First-principles data

Fe4IrAl5 in P4/mmm
functional: DFT (PBEsol)
lowest optical phonon at the zone centre (negative if imaginary): 89.16 cm⁻¹

Pb2ZnO2Cl2 in C2/m
functional: hybrid DFT (HSE06)
computed band gap: 3.5 eV